According to EAM (force field), Al3Ag in Pm-3m, no. 221 has a bulk modulus B of 96 GPa.
According to PET-MAD-S 1.6 (machine-learned potential), In4Al2As5N in Cm, no. 8 has a bulk modulus B of 66 GPa.
According to PBEsol, ferroelectric lithium tantalate has a bulk modulus B of 128 GPa. Experiment gives it a bulk modulus of 126.36 GPa (trigonal, 298 K, adiabatic, Hill average of single-crystal elastic constants).
According to PET-MAD-S 1.6 (machine-learned potential), AgCuAu2Sn2 in Immm, no. 71 has a bulk modulus B of 89 GPa.
At the PBEsol level, Bi2Cl5F in I4/mmm, no. 139 shows a bulk modulus B of 40 GPa.
According to PBEsol, MnFe2Ni5 in Cmmm has a bulk modulus B of 196 GPa.
According to SevenNet-l3i5 (machine-learned potential), Al2PSb in Cm, no. 8 has a bulk modulus B of 59 GPa.
According to PET-OMat-S (machine-learned potential), RuNiGe2 in Pmn2_1, no. 31 has a bulk modulus B of 156 GPa.
According to PET-OMAD-S+D3(BJ) (machine-learned potential), WMo2Si6 in C222, no. 21 has a bulk modulus B of 223 GPa.
At the MACE-MPA-0 (machine-learned potential) level, NaAg3Ge2S6 in P1 shows a bulk modulus B of 41 GPa.
At the PET-OMat-S (machine-learned potential) level, PtNiGeSi in Pmn2_1, no. 31 shows a bulk modulus B of 149 GPa.
According to PET-MAD-S 1.6 (machine-learned potential), Ru2RhPt in Pmm2, no. 25 has a bulk modulus B of 285 GPa.
At the PET-OMat-S (machine-learned potential) level, CuSn4 in Ccce, no. 68 shows a bulk modulus B of 45 GPa.
According to SevenNet-l3i5 (machine-learned potential), InGa2AlSb2As2 in Cm, no. 8 has a bulk modulus B of 48 GPa.
According to MACE-MPA-0+D3(BJ) (machine-learned potential), brucite H2MgO2 has a bulk modulus B of 66 GPa. In the lab, it shows a bulk modulus of 42 GPa (brucite).
According to MACE-MPA-0+D3(BJ) (machine-learned potential), Sn2GeSiO8 in P-1, no. 2 has a bulk modulus B of 211 GPa.
According to PBEsol, InAlO3 in R3c, no. 161 has a bulk modulus B of 181 GPa.
At the MACE-MPA-0 (machine-learned potential) level, NiCu2Al in R-3m shows a bulk modulus B of 131 GPa.
At the PBEsol level, In3P2As in P-3m1, no. 164 shows a bulk modulus B of 81 GPa.
At the PET-OMat-S (machine-learned potential) level, Pd2GeSi in Pmn2_1, no. 31 shows a bulk modulus B of 134 GPa.
At the PET-OMat-S (machine-learned potential) level, TiTaSi2 in R-3m, no. 166 shows a bulk modulus B of 127 GPa.
According to PET-OMAD-S (machine-learned potential), Pb3SiGe2Sn2 in Fmm2, no. 42 has a bulk modulus B of 42 GPa.
At the r²SCAN level, Cs2NbSbO6 in Fm-3m shows a bulk modulus B of 166 GPa.
At the MACE-MPA-0 (machine-learned potential) level, Ge3SnSi2N8 in C2, no. 5 shows a bulk modulus B of 185 GPa.